PBEsol gives CaPtPdIn (F-43m) an elastic constant C44 of 46.64 GPa and a Poisson's ratio (Hill average) of 0.410. HSE06 predicts that MgBePb2P4 (I-4) has an elastic constant C44 of 46.24 GPa, a Poisson's ratio (Hill average) of 0.266, a longitudinal speed of sound in a polycrystal of 4.669 km/s, a transverse speed of sound in a polycrystal of 2.637 km/s and an elastic Debye temperature of 306.2 K. LDA predicts that chalcopyrite ZnSnAs2 (I-42d) has an elastic constant C44 of 42.92 GPa, a Poisson's ratio (Hill average) of 0.282, a longitudinal speed of sound in a polycrystal of 4.383 km/s, a transverse speed of sound in a polycrystal of 2.415 km/s and an elastic Debye temperature of 274.4 K. When it is measured, the transverse speed of sound is 2.49 km/s and the Debye temperature is 270 K (from elastic constants). vdW-DF2 gives tetragonal Hg₂BeCdTe₄ (I4̄2m) an elastic constant C44 of 17.86 GPa, a highest zone-centre vibration of the computed cell of 342.3 cm⁻¹, an energy of mixing from CdHg3Te4 and CdBe3Te4 in the I-42m structure of 8.343 meV/atom, a Poisson's ratio (Hill average) of 0.316, a longitudinal speed of sound in a polycrystal of 2.860 km/s and a transverse speed of sound in a polycrystal of 1.482 km/s. PET-OMat-S (machine-learned potential) predicts that tetragonal Cr₃NAs (I4/mcm) has an elastic constant C44 of 71.21 GPa, a Poisson's ratio (Hill average) of 0.304, a longitudinal speed of sound in a polycrystal of 6.399 km/s, a transverse speed of sound in a polycrystal of 3.393 km/s and an elastic Debye temperature of 503.8 K. SevenNet-0 (machine-learned potential) predicts that Sc3HfPd4 (R-3m) has an elastic constant C44 of 9.84 GPa, a Poisson's ratio (Hill average) of 0.466, a longitudinal speed of sound in a polycrystal of 3.911 km/s, a transverse speed of sound in a polycrystal of 0.986 km/s and an elastic Debye temperature of 127.0 K. PET-MAD-S 1.6 (machine-learned potential) gives RhPt5 (P4/mmm) an elastic constant C44 of 48.64 GPa, a Poisson's ratio (Hill average) of 0.399, a longitudinal speed of sound in a polycrystal of 3.799 km/s, a transverse speed of sound in a polycrystal of 1.555 km/s and an elastic Debye temperature of 211.9 K. PET-OMat-S (machine-learned potential) gives hexagonal Ni₃Nb (P6₃/mmc) an elastic constant C44 of 68.48 GPa, a Poisson's ratio (Hill average) of 0.329, a longitudinal speed of sound in a polycrystal of 5.995 km/s, a transverse speed of sound in a polycrystal of 3.030 km/s and an elastic Debye temperature of 437.4 K.